Calculations on nickelskutterudite (NiAs3) (space group Im-3) with DFT (r2SCAN) yield a theoretical density of 6.50 g/cm3, a decomposition energy (negative if stable) of 17 meV per atom, a cohesive energy (E_coh) of 3.50 eV atom⁻¹ and a density of states at the Fermi level of 0.59 per eV per atom. Experimentally, it has a density of 6.43 g/cm³ (skutterudite).
Calculations on pyrochlore Y₂Hf₂O₇ (space group Fd3̄m) with r2SCAN+rVV10 yield a theoretical density of 7.57 g/cm3, a decomposition energy (negative if stable) of 35 meV per atom and a cohesive energy (E_coh) of 7.71 eV atom⁻¹.